{"compound": "parallel bilayer of Bi2Te3 in AbCaB AbCaB stacking", "system": "atomic planes listed from the bottom, A/B/C for anions and a/b/c for cations", "method": "rev-vdW-DF2", "remark": "not checked against measurements; sensitive to the choice of valence shells", "energy relative to AbCaB CaBcA stacking [meV per unit cell]": 50.17, "interlayer spacing d (between the facing atomic planes) [angstrom]": 3.075}